Calculated properties

Within DFT (LDA), NiY2N2 [I4/mmm] is found to have a density of states within about 0.4 eV of the Fermi level of 0.328 states/eV per atom.

Within DFT-r2SCAN, a neutral C interstitial defect in Al9Co2Y3 [Immm] (cell size N_atoms = 28) is found to have a density of states within about 0.4 eV of the Fermi level of 0.328 states/eV per atom.

Zr on the vanadium site (site 3 of 5) in Mo2V9 [C2/m] (doped with 11.1% zirconium) was studied in DFT-HSE06, where its density of states within about 0.4 eV of the Fermi level equals 0.899 states/eV per atom.

Sn4VS3Se7 [P3m1] was studied in rVV10, where its density of states within about 0.4 eV of the Fermi level equals 0.307 states/eV per atom, its spin polarisation near the Fermi level equals 56.99 % and its largest spin moment on one atom equals 1.454 μB.

YCu4Ga [Cmmm] was studied in HSEsol, where its density of states within about 0.4 eV of the Fermi level equals 0.362 states/eV per atom.

Ta3Te5Se [Cm] was studied in HSE06+D3(BJ), where its density of states within about 0.4 eV of the Fermi level equals 0.264 states/eV per atom and its energy of mixing from TaTe2 and TaSe2 in the C2/m structure equals 0.287 meV/atom.

Vanadium on the Sn site in L12 SnNi3 [Pm-3m] (1 out of 8) was studied in DFT-HSE06, where its density of states within about 0.4 eV of the Fermi level equals 0.316 states/eV per atom.

Co2FeW [P4/mmm] was studied in r²SCAN+rVV10, where its density of states within about 0.4 eV of the Fermi level equals 0.750 states/eV per atom.

Within MS0, Co3Mo [I4/mmm] is found to have a density of states within about 0.4 eV of the Fermi level of 0.633 states/eV per atom, a spin polarisation near the Fermi level of -7.10 % and a largest spin moment on one atom of 1.588 μB.

Within v2-sregTM, TaSi [Pnma] is found to have a density of states within about 0.4 eV of the Fermi level of 0.512 states/eV per atom.

Neutral antisite Rh on the Si sublattice in RhMgSi2 [Cmcm] (cell size N_atoms = 32) was studied in DFT-PBEsol, where its density of states within about 0.4 eV of the Fermi level equals 0.324 states/eV per atom.

Within DFT-HSE06, neutral antisite Cu on the Ga sublattice (3-fold site) in Ga3Cu2Zr2 [P21/m] (cell size N_atoms = 28) is found to have a density of states within about 0.4 eV of the Fermi level of 0.392 states/eV per atom.

F on the S site in TaHfSSe3 [P3m1] (1 out of 4) was studied in HSE06+D3(BJ) (remark: doubtful: the average over energy may be far from the value at the Fermi level itself, and can even change the other way), where its density of states within about 0.4 eV of the Fermi level equals 0.232 states/eV per atom.

Hf on the Ti site (next to 6 Ga and 6 Ti) in GaTi2 [Cmcm] (doped with 6.25% hafnium) was studied in DFT-PBEsol, where its density of states within about 0.4 eV of the Fermi level equals 1.032 states/eV per atom.

Neutral antisite Ti on the Nb sublattice in TiNbCSn [P-3m1] (cell size N_atoms = 32) was studied in DFT-r2SCAN, where its density of states within about 0.4 eV of the Fermi level equals 0.483 states/eV per atom.

Within DFT-HSE06, neutral antisite Ta on the Nb sublattice (site 1 of 3) in ordered Ta0.125Nb0.875 [I4/mmm] (cell size N_atoms = 32) is found to have a density of states within about 0.4 eV of the Fermi level of 1.198 states/eV per atom.

Within r²SCAN+D3(BJ)-ATM+SOC, Ga on the Si site (site 2 of 2) in Ti5Si4 [P41212] (1 out of 16) is found to have a density of states within about 0.4 eV of the Fermi level of 0.618 states/eV per atom.

Ga substituting for Au (site 1 of 2) in YAu3 [Pmmn] (1 in 24) was studied in DFT (LDA), where its density of states within about 0.4 eV of the Fermi level equals 0.362 states/eV per atom.

W substituting for Nb (site 2 of 2) in Ti5Nb3CN7 [Cm] (1 in 6) was studied in DFT-HSE06, where its density of states within about 0.4 eV of the Fermi level equals 0.285 states/eV per atom.

Vanadium on the Sc site (3-fold site) in InSc4N3 [P63/mmc] (1 out of 24) was studied in r²SCAN+rVV10, where its density of states within about 0.4 eV of the Fermi level equals 0.271 states/eV per atom.

Sr on the Ca site (14-fold site) in In2Au3PdCa2 [P3m1] (1 out of 8) was studied in DFT-PBEsol, where its density of states within about 0.4 eV of the Fermi level equals 0.433 states/eV per atom.

Within DFT-r2SCAN, a neutral W vacancy (next to 8 W) in W7Mo [Im-3m] (32-atom cell) is found to have a density of states within about 0.4 eV of the Fermi level of 0.445 states/eV per atom.

Within DFT-HSE06, Pb on the Al site (11-fold site) in delta-Al3Pd2 (1 out of 27) is found to have a density of states within about 0.4 eV of the Fermi level of 0.207 states/eV per atom.

Within r²SCAN+SOC, As on the Si site (next to 3 Co and 1 Ni) in NiCoTaSi3 [R3m] (1 out of 12) is found to have a density of states within about 0.4 eV of the Fermi level of 0.326 states/eV per atom.

Within DFT-r2SCAN, Au on the Pd site (site 3 of 5) in cabriite (SnCuPd2) (doped with 12.5% gold) is found to have a density of states within about 0.4 eV of the Fermi level of 0.436 states/eV per atom.

Within DFT-PBEsol, a neutral Fe-on-Ge antisite in ThFe2Ge2 [I4/mmm] (25-atom cell) is found to have a density of states within about 0.4 eV of the Fermi level of 0.890 states/eV per atom, a spin polarisation near the Fermi level of -1.59 %, a net spin moment of the cell of 3.461 μB and a largest spin moment on one atom of 1.725 μB.

Within SOGGA, SrZn3Ga9 [P-1] is found to have a density of states within about 0.4 eV of the Fermi level of 0.343 states/eV per atom.

A neutral vacancy on the As sublattice (site 1 of 2) in ordered YAs0.75Sb0.25 [Cmmm] (cell size N_atoms = 32) was studied in rMS-RPBEl, where its density of states within about 0.4 eV of the Fermi level equals 0.175 states/eV per atom.

A neutral vacancy on the Fe sublattice (site 2 of 4) in PtFe8Ti3 [P3m1] (cell size N_atoms = 36) was studied in r²SCAN+rVV10 (remark: doubtful), where its density of states within about 0.4 eV of the Fermi level equals 0.731 states/eV per atom, its spin polarisation near the Fermi level equals -31.84 %, its net spin moment of the cell equals 46.86 μB and its largest spin moment on one atom equals 2.751 μB.

In on the Ga site in Ga2Pt3Mg2 [R-3m] (1 out of 14) was studied in TM, where its density of states within about 0.4 eV of the Fermi level equals 0.248 states/eV per atom.

Within DFT-r2SCAN, a neutral Zn-on-Ir antisite (next to 4 Ir, 6 Ti and 2 Zn) in Ti5Ir6Zn [C2/m] (24-atom cell) is found to have a density of states within about 0.4 eV of the Fermi level of 0.643 states/eV per atom.

W on the Hf site in Al4ZnNi2Hf [I4/mmm] (1 out of 4) was studied in DFT-r2SCAN, where its density of states within about 0.4 eV of the Fermi level equals 0.309 states/eV per atom.